First-principles data

* amorphous InGaZnO4 of low density (5.24 g/cm³), O atom (bonded to 1 In, 1 Ga and 1 Zn; 2.74 Å from the defect) at interstitial H (charge -1; as H on metal; nearest metals Zn at 1.6 Å, In at 2.0 Å, Ga at 2.9 Å, Ga at 3.1 Å and In at 3.3 Å): r2SCAN (remark: such values missed their lab check; a learned potential made the glass; usually not the lowest form at this charge) ¹⁷O quadrupolar coupling constant C_Q 5.76 MHz, ηQ 0.25
* amorphous In-Ga-Zn-O (In:Ga:Zn = 3:1:2), O atom (bonded to 3 In and 1 Zn; 2.84 Å from the defect) at an O vacancy (charge +2; the missing O was bonded to 1 In and 2 Zn; nearest metals Zn at 2.2 Å, In at 2.6 Å, Zn at 2.9 Å, Zn at 3.2 Å and In at 3.2 Å): LAK on r2SCAN geometries (remark: such values missed their lab check; a learned potential made the glass) ¹⁷O quadrupolar coupling constant C_Q 3.19 MHz